First-principles data

We ran linear response in PBEsol on ScAl2Ge in I4/mmm and found that its electron-phonon coupling parameter λ_el-ph is 0.27.